Calculated properties

Q: What does PBE give for TiNbAl6 in Cmmm (-1.5% uniaxial strain along [100], other dimensions held)?
A: The lowest optical phonon frequency at Γ (imaginary shown as negative) is 157.8 1/cm.

Q: What does PET-OMat-S (machine-learned potential) give for AgAu₂In in P6̄m2?
A: The lowest optical phonon frequency at Γ (imaginary shown as negative) is 75.11 1/cm.

Q: What does PET-MAD-S 1.6 (machine-learned potential) give for LaLiS₈W₂ in I4̄?
A: The lowest optical phonon frequency at Γ (imaginary shown as negative) is -98.46 1/cm.

Q: What does PET-OMAD-S (machine-learned potential) give for C₃PbSi₃Sn in Pmm2?
A: The lowest optical phonon frequency at Γ (imaginary shown as negative) is 74.95 1/cm.

Q: What does MACE-MPA-0 (machine-learned potential) give for Ge₄Si₃Sn in P4̄3m (biaxially strained by +2% in the (001) plane, cell otherwise fixed)?
A: The lowest optical phonon frequency at Γ (imaginary shown as negative) is 79.32 1/cm.

Task: estimate the PBE result for Ga₂N₅Sc₃ in I4/mmm.
Answer: lowest optical phonon frequency at Γ (imaginary shown as negative) 20.81 1/cm

Q: What does r2SCAN give for WMo in Cmmm (+1.6% biaxial strain in the (100) plane)?
A: The lowest optical phonon frequency at Γ (imaginary shown as negative) is 140.3 1/cm.

Q: What does PBE give for wurtzite AlN in P6₃mc (shear strain of +2.4% between the [0001] and [11̄00] directions)?
A: The lowest optical phonon frequency at Γ (imaginary shown as negative) is 236.9 1/cm and the mean high-frequency relative permittivity is 4.546.
As measured, unstrained AlN (P63mc) has an electronic permittivity of 4.6.

Task: estimate the PBEsol result for Al₂AsSb in Pmm2.
Answer: lowest optical phonon frequency at Γ (imaginary shown as negative) 60.59 1/cm

Q: What does GFN1-xTB (tight binding) give for MoSSe in P-6m2 (at 1 GPa) (remark: doubtful: it relaxed to a cell whose proportions differ from the given one's by over 8%)?
A: The lowest optical phonon frequency at Γ (imaginary shown as negative) is 21.34 1/cm.

Task: estimate the PET-OMat-S (machine-learned potential) result for HgSeTeZn in P3m1 (biaxially strained by +3% in the (112̄0) plane, cell otherwise fixed).
Answer: lowest optical phonon frequency at Γ (imaginary shown as negative) 30.21 1/cm

Task: estimate the GFN1-xTB (tight binding) result for N₆Ti₅Zr in C2/m.
Answer: lowest optical phonon frequency at Γ (imaginary shown as negative) 124.9 1/cm